Calculations on Zn-site Ni (Ni_{Zn}) in chalcopyrite zinc silicon diphosphide (1 in 8) with r2SCAN meta-GGA yield a length of lattice vector a of 5.361 Å, a c lattice constant of 10.39 Å, an average bond length at the dopant site (4 nearest neighbors) of 2.250 Å and a per-atom volume change ΔV/V0 of -1.091 %.

With r2SCAN meta-GGA, we obtain for Sn-site Ga (Ga_{Sn}) in Mg2SnZnO4 (Pm) (1 in 4) a length of lattice vector a of 5.468 Å, a unit-cell edge length b of 3.325 Å, a c lattice constant of 5.861 Å, an average bond length at the dopant site (4 nearest neighbors) of 1.920 Å and a per-atom volume change ΔV/V0 of -1.039 %.